Calculated properties

Task: estimate the PET-OMAD-S (machine-learned potential) result for ordered W₀.₇₅Mo₀.₂₅Si₂ (space group Cmmm) (remark: without LO-TO splitting).
Answer: highest-frequency Γ mode without LO–TO splitting 423 cm⁻¹

Q: What does WC give for 3R-MoSSe (space group R3m) (remark: doubtful: it includes the strain energy of another functional's geometry)?
A: The formation energy is -0.84 eV per atom.

Q: What does PBEsol give for NbCrGe (space group P-62m)?
A: The average DOS within approximately ±0.2 eV of the Fermi level is 0.562 states/eV per atom.

Task: estimate the PBEsol result for Sn substituting for In in ScInAl2N4 (space group I-4) (under -1% of biaxial strain in the (001) plane, 1 in 4).
Answer: a 4.640 angstrom, cell length c 9.241 angstrom, average distance from the impurity site to the 4 nearest atoms 2.139 angstrom and ΔV_atom/V_atom 0.473 %

Q: What does MACE-MPA-0+D3(BJ) (machine-learned potential) give for a neutral Li interstitial in CdI2-type MgBr₂ (biaxially strained by -0.5% in the (0001) plane, supercell of 27 atoms, bromine-rich)?
A: The energy of formation is -0.76 eV.

Task: estimate the HSE06@PBE result for a sheet of WSSe (space group R3m) (1 layer) (remark: doubtful).
Answer: electron affinity (EA) 3.65 eV

Task: estimate the SevenNet-0+D3(BJ) (machine-learned potential) result for a Ge atom occupying a N lattice site (site 2 of 4) in alpha-Si₃N₄ (site fraction 1/16).
Answer: substitution energy E_sub 7.84 eV

Task: estimate the r2SCAN result for Mg₅Zn₂Se₇ (space group Immm).
Answer: volume 20.0 Å^3/atom

Task: estimate the PBEsol+D3 result for the (11-20) facet of Cd₂PI (space group P3m1) (4.3 Å thin film).
Answer: electron affinity (EA) 3.44 eV

Task: estimate the WC result for MnP-type NiSi (space group Pnma).
Answer: average DOS within approximately ±0.2 eV of the Fermi level 0.288 states/eV per atom

Q: What does LDA give for WTaGeSi₃ (space group P4mm)?
A: The average DOS within approximately ±0.4 eV of the Fermi level is 0.241 states/eV per atom.

Q: What does PW91 give for the (11-20) surface of LaYO3 (space group P3m1) (3.8 Å film)?
A: The VBM depth below vacuum is 4.21 eV.

Q: What does r2SCAN give for PbCaH₄ (space group Pmn2₁)?
A: The calculated E_g (direct) is 1.762 eV.

Task: estimate the PBE result for a freestanding sheet of WNbS₄.
Answer: average DOS within approximately ±0.4 eV of the Fermi level 0.433 states/eV per atom

Task: estimate the r2SCAN result for the (100) surface of CoNiGeSi (space group P21) (9.0 Å film) (remark: doubtful: it includes the strain energy of another functional's geometry).
Answer: surface formation energy 1.25 J m⁻²

Task: estimate the PBEsol result for the (110) facet of rocksalt CdO (9.9 Å thin film).
Answer: average DOS within approximately ±0.2 eV of the Fermi level 0.182 states/eV per atom

Q: What does HSE06 give for the (0001) facet of alpha-quartz GeO₂ (9.6 Å thin film)?
A: The VBM depth below vacuum is 9.61 eV.

Task: estimate the PW91 result for the (110) facet of ordered AlP₀.₅As₀.₅ (space group Pmn2₁) (6.8 Å thin film).
Answer: VBM depth below vacuum 5.61 eV

Q: What does PBEsol give for the (110) facet of chalcopyrite CdSnP₂ (space group I-42d) (8.3 Å thin film)?
A: The electron affinity (EA) is 4.39 eV.
In the lab, CdSnP2 (chalcopyrite, I-42d) shows an electron affinity of 4.41 eV.

Q: What does rVV10 give for a freestanding sheet of ordered W₀.₅Mo₀.₅Te₂ (space group Pmmn) (1-layer slab)?
A: The electron affinity (EA) is 3.90 eV.

Task: estimate the PBEsol result for Bi₂SeS₂ (space group Pnma).
Answer: formation energy -0.39 eV per atom

Q: What does HSE06 give for the (110) facet of B1 YN (10.3 Å thin film)?
A: The VBM depth below vacuum is 3.43 eV.

Task: estimate the PBEsol result for the (110) facet of B2 HfRu (4.5 Å thin film).
Answer: avg. NN distance r_NN 2.622 angstrom, vertical distance between the film's topmost and bottommost nuclei 2.219 angstrom and minimum interatomic distance 2.622 angstrom

Q: What does r2SCAN+rVV10 give for a Cl atom occupying a C lattice site (next to 3 Nb and 3 V) in Nb₃VC₂N₂ (space group P3m1) (dopant: Cl, 12.5%)?
A: The average DOS within approximately ±0.4 eV of the Fermi level is 0.398 states/eV per atom.